Calculated properties

crystal & symmetry & system & functional & result \\
\hline
ordered Zr₀.₂₅Ti₀.₇₅Te₂ & R3̄m & - & r2SCAN+rVV10 & E_exfol 19.3 meV/Å^2; exfoliation energy 81 meV/atom; exfoliation energy from a more stable stacking 22.4 meV/Å^2; N(EF) of the monolayer 0.40 per eV per atom; work function of the layer 4.96 eV \\
MoV₂O₈ & C2/m & (201) surface, terminated by half a layer of MoO over O, from the bulk band edges & DFT (r2SCAN) & ionization energy 6.95 eV \\